Simulation summary

O vacancy close to the interface of polar 4H-SiC surfaces with nitrided SiO₂, nitrided SiO₂/4H-SiC(000-1) interface 2 (C face), 5.4 Å into the a-SiO₂, site coordinated by 2 Si; TASK (remark: one site in one model; a lower state of another sort isn't counted; not converged with the cell's size; the same calculation in HSE06 missed its lab check); Fermi level above the 4H-SiC VBM at which charge states +2 and 0 have equal formation energy 0.19 eV
missing O atom near the interface of Al₂O₃ with 4H-SiC(0001), 0.5 Å into the amorphous Al2O3 from interface 2, the C face, (000-1), of 4H-SiC against Al2O3, at a site bonded to 1 Al + 1 C; TASK (remark: one site in one model; one charge is only metastable; the same calculation in HSE06 missed its lab check); Fermi level above the 4H-SiC VBM at which charge states +1 and 0 have equal formation energy -0.48 eV